Calculated properties

With r²SCAN on HSE06 geometries, we obtain for a defect pair of substitutional P on the N site and substitutional Mn on the Ga site in hexagonal gallium(III) nitride (charge +1, spin 3/2, about Cs symmetry, nucleus: Ga with 4 N at 1.92 to 1.99 Å, 2.92 Å from the atom with the most spin) an e²qQ/h for ⁶⁹Ga of 17.4 MHz and a N↑ − N↓ in the atom's Voronoi cell of 0.005 electrons.
Calculations on a defect pair of substitutional N on the O site and substitutional Cl on the O site in beta-gallia (charge +1, spin 1/2, on the O site with 3 Ga at a mean 1.91 Å and the O site with 3 Ga at a mean 1.87 Å, about C1 symmetry, nucleus: Ga with 3 O at 1.83 to 1.86 Å and 1 N at 1.90 Å, 1.9 Å from the atom with the most spin) with DD-PBE0 on HSE06 geometries yield an e²qQ/h for ⁶⁹Ga of 13.9 MHz and a N↑ − N↓ in the atom's Voronoi cell of -0.002 electrons.